Computed values

ωB97M-V//r2SCAN+rVV10 run on hydroxylated α-cristobalite SiO₂(101) with 4.9 single silanols per nm², reaction O-Sb(OEt)2* + H → O-Sb(OEt)* + EtOH (ligand's removal by a hydrogen atom; following O-H* + Sb(OEt)3 → O-Sb(OEt)2* + EtOH; the grafted Sb is bonded to one O of the surface), 1.63 nm² cell (remark: not checked against measurements; a lower path may exist) finished: activation energy with respect to the adsorbed reactant = 0.66 eV, energy of the transition state above the separated reactants = 0.70 eV, backward barrier from the adsorbed products = 2.31 eV, overall energy barrier including desorption (largest rise from any state to a later one) = 0.81 eV